DFT results

gas-phase reaction GaMe2(NHEt) → GaMe2 + NHEt
functional: ωB97M-V//PBE0-D3(BJ)
remark: not checked against measurements
bond dissociation enthalpy (BDE) at 298 K: 358.7 kJ mol⁻¹
G(products) − G(reactants) at 298 K and 1 bar: 307 kJ mol⁻¹
G(products) − G(reactants) at 500 K and 1 bar: 270 kJ mol⁻¹
G(products) − G(reactants) at 700 K and 1 bar: 233 kJ mol⁻¹

gas-phase reaction HfF4(CO) → HfF4 + CO
functional: r2SCAN-D4//PBE0-D3(BJ)
remark: not checked against measurements
bond dissociation enthalpy (BDE) at 298 K: 29.3 kJ mol⁻¹

gas-phase reaction B(NH2)2(NMe2) → B(NH2)2 + NMe2
functional: r2SCAN-D4//PBE0-D3(BJ)
remark: not checked against measurements
bond dissociation enthalpy (BDE) at 298 K: 427.3 kJ mol⁻¹

gas-phase reaction Ti(NMe2)4(NMe3) → Ti(NMe2)4 + NMe3
functional: r2SCAN-D4//PBE0-D3(BJ)
remark: not checked against measurements; a ligand is only loosely held
bond dissociation enthalpy (BDE) at 298 K: 16.0 kJ mol⁻¹

the gas-phase reaction SiCl3I → SiCl2I + Cl
functional: PBE0-D3(BJ)
bond dissociation enthalpy (BDE) at 298 K: 430.1 kJ mol⁻¹
ΔS(298 K, 1 bar) for the reaction: 151 J/(mol K)

gas-phase reaction InBr3(AsH3) → InBr3 + AsH3
functional: r2SCAN-D4//PBE0-D3(BJ)
remark: this method missed its lab check
bond dissociation enthalpy (BDE) at 298 K: 49.1 kJ mol⁻¹

gas-phase reaction TiCl4(NMe3) → TiCl4 + NMe3
functional: CCSD(T)//PBE0-D3(BJ)
remark: not checked against measurements
bond dissociation enthalpy (BDE) at 298 K: 78.2 kJ mol⁻¹

the gas-phase reaction YCp2(SiMe3) → YCp2 + SiMe3
functional: ωB97M-V//PBE0-D3(BJ)
remark: not checked against measurements
bond dissociation enthalpy (BDE) at 298 K: 259.3 kJ mol⁻¹
G(products) − G(reactants) at 298 K and 1 bar: 209 kJ mol⁻¹
G(products) − G(reactants) at 500 K and 1 bar: 172 kJ mol⁻¹
G(products) − G(reactants) at 700 K and 1 bar: 136 kJ mol⁻¹